DFT results

## TaRuP in F-43m, no. 216
PET-MAD-S 1.6+D3(BJ) (machine-learned potential) results
modulus of rigidity (Hill average): 80.25 GPa
E_Hill: 215.4 GPa
single-crystal elastic constant C11: 317.3 GPa
single-crystal elastic constant C12: 182.8 GPa
single-crystal elastic constant C44: 90.32 GPa
ν_H: 0.342

## MgTe in F-43m, no. 216
r²SCAN results
unit-cell parameter a: 6.465 Å
mass density: 3.733 g/cm^3
average nearest-neighbor distance: 2.800 Å
smallest first-neighbour distance of magnesium: 2.800 Å
distance from magnesium to the furthest atom in its first coordination sphere: 2.800 Å
measured: a = 6.42 Å (zincblende); MgTe (wurtzite, P63mc): density = 3.85 g/cm³

## La2Mn2O3Te2 in I4/mmm, no. 139
r²SCAN results
lowest optical phonon frequency at Γ (imaginary shown as negative): 61.33 cm^-1

## Au6LiAg in Cmmm, no. 65
HSE results
DOS within ~0.2 eV of E_F: 0.236 states/eV per atom